crystal  system  theory  remark  relative energy of the upright or heaped isomer with respect to the flat-lying isomer [eV]
a 5-atom Ta cluster on Rh(111)  unreacted with the surface  DFT-PBEsol  the same calculation in r2SCAN+rVV10 missed its lab check  0.98
2-atom Pd cluster on α-cristobalite SiO2(101) at 4.9 F nm⁻²  prior to any reaction with the substrate  rev-vdW-DF2  the same calculation in r2SCAN+rVV10 missed its lab check  0.34